YZnSn2, (100) film, about 9 Å thick by HSE06 -> DOS within ~0.2 eV of EF 0.376 states/eV per atom
HfZrAg(110) surface [I4mm, no. 107], film thickness 11.3 Å by PBEsol -> DOS within ~0.2 eV of EF 1.139 states/eV per atom
Pd3Ni [P6_3/mmc, no. 194] by SCAN+rVV10 (remark: doubtful: the cells may be in different spin or electronic states, so their differences needn't come from the stated change) -> DOS within ~0.2 eV of EF 1.277 states/eV per atom, spin polarisation near the Fermi level -78.19 %
Mg2PdAu8(110) surface [C2/m, no. 12], film thickness 11.6 Å by r²SCAN+SOC -> DOS within ~0.2 eV of EF 0.298 states/eV per atom
TiNi5, film, in (010) orientation,, ≈10 Å thick, Ni → Pd substitution at the outermost Ni sites by WC -> DOS within ~0.2 eV of EF 0.784 states/eV per atom
Ca3Ga4Si2 [C2/m], (110) surface, 7.8 Å film by r²SCAN -> DOS within ~0.2 eV of EF 0.474 states/eV per atom
SrAu4CuGa2(10-10) surface [R-3m, no. 166], film thickness 3.8 Å by PBEsol -> DOS within ~0.2 eV of EF 0.319 states/eV per atom
Sn3AsTe2(110) surface [I4/mmm, no. 139], film thickness 9.1 Å by r²SCAN -> DOS within ~0.2 eV of EF 0.431 states/eV per atom
Ti4InBiN2 [P-6m2], (11-20) surface, 8.0 Å film by PBEsol -> DOS within ~0.2 eV of EF 0.701 states/eV per atom
Sr4ZnIn3(110) surface [P4/mmm, no. 123], film thickness 13.9 Å by PBEsol -> DOS within ~0.2 eV of EF 0.759 states/eV per atom
ZrAuIn [P-62m], (10-10) surface, 18.7 Å film by HSE06 -> DOS within ~0.2 eV of EF 0.462 states/eV per atom